Calculated properties

When an O atom (bonded to 1 Ga and 2 Zn; 2.49 Å from the defect) at an O vacancy holding two H (charge 0; as two H on metals; the missing O was bonded to 2 In and 2 Zn; nearest metals In at 2.0 Å, Zn at 2.2 Å, In at 2.3 Å, Zn at 2.5 Å and Zn at 3.5 Å) in low-density amorphous InGaZnO4 (5.53 g/cm³) is calculated with DFT-r2SCAN (remark: such values missed their lab check; a learned potential made the glass), the ¹⁷O quadrupole coupling constant (C_Q) is 5.22 MHz and the quadrupole asymmetry parameter η is 0.36.
When a free-standing (100) film of 6 cation layers cut from monoclinic (P21/c) HfO2 (with 2 × (O added as a peroxide) on each face per 27 Å² cell) is calculated with r2SCAN+rVV10 (remark: not checked against measurements), the effective CN in cation plane 1, numbered from the surface inward and averaged over both faces is 6.4, the effective CN in cation plane 2, numbered from the surface inward and averaged over both faces is 6.6 and the effective CN in cation plane 3, numbered from the surface inward and averaged over both faces is 6.7.
We ran transition-state theory on rev-vdW-DF2//r2SCAN+rVV10 on the reaction O-H* + HfCp(NMe2)3 → O-Hf(C5H5)(NMe2)2* + HNMe2 (HfCp(NMe2)3 = (cyclopentadienyl)tris(dimethylamido)hafnium) at a full inhibitor layer of trimethoxy(propyl)silane (bound by Si(nPr)(OMe)3 + H* → SiC5H13O2* + CH4O; 2.8 per nm²), less one molecule per cell, on amorphous SiO2 film surface with an areal OH density of 4.1/nm² (1.45 nm² cell, gas at 10 Pa) (remark: not checked against measurements; from a constrained structure, not a true saddle; one patch of a glass that a learned potential made; the slab has a lower form; the top may be a constrained point on the way into the layer; with estimated vibrations) and found that its Arrhenius activation energy for reaction from the adsorbed state (250 °C) is 1.35 eV, its base-10 logarithm of the unimolecular rate constant from the adsorbed state in s⁻¹ at 250 °C is -2.8 and its log10 of the reactive sticking probability at 250 °C is -14.8.
When the surface reaction NH3* + I* ⟶ NH2* + HI* on the Al/Ni-terminated NiAl(110) slab is calculated with r2SCAN+rVV10//rev-vdW-DF2 (remark: not checked against measurements), the reaction energy for separately adsorbed reactants and products is 1.95 eV.
We ran r2SCAN+rVV10 on rev-vdW-DF2 geometries on an ordered monolayer of the silanetriol C18H40O3Si (O-H* + R-Si(OH)3 → O-Si(OH)2R* + H2O, R = octadecyl) on 4H-SiC(0001), with one OH on each top Si atom (4.07 molecules per nm², 1 per cell) (remark: not checked against measurements; on the hexagonally stacked one of this polytype's two terraces; the silanes aren't cross-linked) and found that its energy change per molecule on reaction of the gas with the uncoated surface (negative if energy is released) is -1.97 eV.
We ran PBEsol + Kubo-Greenwood on randomly distributed Cu_Al substitutional defects in Ir-Al compound IrAl (Pm-3m, no. 221) (11.8 per 100 lattice sites, or 24% of the Al sites, atoms at rest, averaged over directions) (remark: not checked against measurements; spin-orbit coupling, which is left out, would probably raise it) and found that its ρ_0 is 47.2 μΩ·cm and its concentration-normalised residual resistivity of the defects is 4.0 μΩ cm per % of sites.
We ran DFT-HSE06 on the F_C defect in carbon (C) (Fd-3m, no. 227) (net spin 2 μB at charge -1 and 1 μB at charge -2) (remark: such values missed their lab check) and found that its emission FWHM at 0 K for hole capture in charge state -2 is 0.18 eV.
We ran DFT-r2SCAN on an O atom (bonded to 1 In and 2 Ga; 3.19 Å from the defect) at an O vacancy (charge 0; the missing O was bonded to 1 In and 2 Ga; nearest metals Ga at 1.4 Å, Ga at 1.7 Å, In at 2.3 Å, Ga at 3.5 Å and Zn at 3.6 Å) in amorphous In-Ga-Zn oxide (In:Ga:Zn = 2:3:1) (remark: not checked against measurements; a learned potential made the glass; with the core hole its sign may differ) and found that its O 1s binding energy shift in the initial-state approximation, relative to the O mean in the pristine film is -0.27 eV and its initial-state O 1s core-level shift (CLS) from the same atom's binding energy in the pristine structure is -0.21 eV.
We ran scalar-relativistic Hartree-Fock on an isolated neutral Ti–Te atom pair (lowest electronic state found, relative to the separate atoms) (remark: not checked against measurements) and found that its pair potential V(r) at r = 1.2 Å is 82.92 eV, its pair potential V(r) at r = 1.3 Å is 56.46 eV, its pair potential V(r) at r = 1.4 Å is 38.97 eV, its pair potential V(r) at r = 1.5 Å is 26.98 eV, its pair potential V(r) at r = 1.6 Å is 18.35 eV and its pair potential V(r) at r = 1.8 Å is 7.702 eV.
We ran r2SCAN on r2SCAN+rVV10 geometries on an F atom (in a molecule with no bond to the surface; bonded to Cl; F-Cl 1.70 Å) of intact adsorbed ClF3 on Ru(0001) slab with an ordered (2×2) overlayer of O adatoms in threefold hcp positions (¼ monolayer) (coverage 0.99 per nm²) (remark: partly dissociated, with a bond stretched by over 18%; at best metastable, as a reacted form is lower) and found that its ground-state Bader charge of F is -0.40 e.
We ran ωB97M-V//ωB97X-D3(BJ) on gaseous SiH(PH3) (name: hydrido(phosphine)silicon) (remark: not checked against measurements) and found that its adiabatic ionization potential is 6.75 eV.
We ran PBE0-D3(BJ)/SMD//B3LYP-D4 on the cleavage of the Si–O bond in the borosilicate glass model cluster Si(OH)3–OB(OH)2 by aqueous HF in the presence of H3O⁺ (3 further explicit waters, etchant at 1 mol/L, its parts already together, associative path) (remark: this method missed its lab check) and found that its Gibbs free energy of the reactant complex relative to the separated reactants at 25 °C is 16.5 kJ/mol, its ΔG‡(TS1) relative to separated reactants (Si–F formation + 2 H transfers, 25 °C) is 58.5 kJ/mol, its Gibbs energy of the addition intermediate at 25 °C measured from the isolated reactants is 27.9 kJ/mol, its Gibbs free energy ΔG at 25 °C of the second transition state, involving cleavage of the Si–O bond and 2 hydrogen transfers, referenced to infinitely separated reactants is 45.3 kJ/mol and its ΔG of the product complex vs. separated reactants (25 °C) is 3.3 kJ/mol.
When the S_O defect in α-aluminum oxide (R-3c, no. 167) (neutral, 1e20 defects/cm³) is calculated with HSE06 (partly with r2SCAN force constants) + T-matrix and Boltzmann transport (remark: the same calculation in r2SCAN missed its lab check), the average phonon-defect relaxation rate 1/τ at 2 THz, mass mismatch only is 0.026 ns⁻¹, the average phonon-defect relaxation rate 1/τ at 3 THz, mass mismatch only is 0.14 ns⁻¹, the average phonon-defect relaxation rate 1/τ at 4 THz, mass mismatch only is 0.50 ns⁻¹, the average phonon-defect relaxation rate 1/τ at 6 THz, mass mismatch only is 3.9 ns⁻¹, the average phonon-defect relaxation rate 1/τ at 8 THz, mass mismatch only is 14 ns⁻¹ and the average phonon-defect relaxation rate 1/τ at 12 THz, mass mismatch only is 27 ns⁻¹.
When the reaction Mo(CO)5* + H2 → Mo(CO)5(H2) (which leaves the surface) on β-Si3N4(0001) with 6.0 OH and 6.0 NH per nm², carrying the product of Mo(CO)6 → Mo(CO)5* + CO (1.50 nm² cell, gas at 10 Pa) is calculated with transition-state theory on HSE06-D3(BJ)//r2SCAN+rVV10 (remark: not checked against measurements; the slab has a lower form), the log10 of the first-order rate constant for desorption of the gaseous product in s⁻¹ at 250 °C is 13.0.
We ran transition-state theory on optB88-vdW//r2SCAN+rVV10 (no better than guessing on published processes) on the initial uptake of tricarbonyl(2,3-dimethylbutadiene)ruthenium after the inhibitor acetylacetone (enol) (100 Pa; a full layer wherever it stays) on bare Ru(0001) vs. methylated amorphous SiO2 standing in for SiOCH, σ(Si-CH3) = 2.8 nm⁻², σ(OH) = 1.4 nm⁻² (precursor at 10 Pa) (remark: r2SCAN+rVV10 missed its lab check on sticking probabilities; first steps on ideal surfaces, not a film's selectivity; one patch of a glass that a learned potential made; the limits are for a further step that takes 1 s or no time; the slab may have a lower form; this approach missed its lab check on selectivity; uptake on Ru(0001) may be too high; uptake on SiOCH may be too low) and found that its lower limit of log10 of the uptake-rate ratio Ru(0001)/SiOCH at 250 °C is -5.5, its lower limit of log10 of the uptake-rate ratio Ru(0001)/SiOCH at 350 °C is -4.6, its maximum log10 ratio of uptake rates, Ru(0001) over SiOCH, at 250 °C (upper bound) is -3.7 and its maximum log10 ratio of uptake rates, Ru(0001) over SiOCH, at 350 °C (upper bound) is -2.1.
We ran r2SCAN+rVV10//rev-vdW-DF2 on the reaction of AlF* with H* forming Al* and HF* on Al/Rh-terminated RhAl(110) (remark: this method puts whole depositions too far uphill) and found that its reaction energy for separately adsorbed reactants and products is 2.75 eV.